Task: estimate the r2SCAN meta-GGA result for Ga₂PtGd in Cmcm.
Answer: surface energy of the lowest termination of the easiest face 1.23 J/m²

Q: What does r2SCAN meta-GGA give for Al₄GaFe₅ in P4/mmm?
A: The surface energy of the lowest termination of the easiest face is 1.50 J/m² and the work function of the lowest termination of the easiest face is 4.79 eV.

Q: What does r²SCAN+rVV10 give for Zn₃Ti₃O in Fd-3m?
A: The surface energy of the lowest termination of the easiest face is 1.87 J/m².

Q: What does r²SCAN+rVV10 give for Cu₅Pd₂ in Cmmm?
A: The surface energy of the lowest termination of the easiest face is 1.84 J/m² and the work function of the lowest termination of the easiest face is 4.94 eV.

Q: What does r2SCAN meta-GGA give for Zr8C4O3 in C2/m?
A: The surface energy of the lowest termination of the easiest face is 1.55 J/m² and the work function of the lowest termination of the easiest face is 2.94 eV.

Q: What does r²SCAN+rVV10 give for Zn₂Sc₅Sb in I4/mcm?
A: The surface energy of the lowest termination of the easiest face is 1.17 J/m².

Task: estimate the r²SCAN+rVV10 result for Tm₄AsS₃ in Pm-3m.
Answer: surface energy of the lowest termination of the easiest face 0.89 J/m²

Q: What does r2SCAN meta-GGA give for Zn₄MoZr₅ in P4/mmm?
A: The surface energy of the lowest termination of the easiest face is 1.34 J/m² and the work function of the lowest termination of the easiest face is 3.28 eV.

Q: What does DFT (PBEsol) give for rock-salt ScSe in Fm-3m?
A: The surface energy of the lowest termination of the easiest face is 0.44 J/m² and the work function of the lowest termination of the easiest face is 3.19 eV.

Task: estimate the r²SCAN+rVV10 result for BiTh3Te2 in P4/mmm.
Answer: surface energy of the lowest termination of the easiest face 0.87 J/m²

Q: What does r2SCAN meta-GGA give for GaRhY in Pnma?
A: The surface energy of the lowest termination of the easiest face is 1.27 J/m².

Task: estimate the r2SCAN meta-GGA result for GaBe₂Ti₂ in Cmmm.
Answer: surface energy of the lowest termination of the easiest face 1.70 J/m²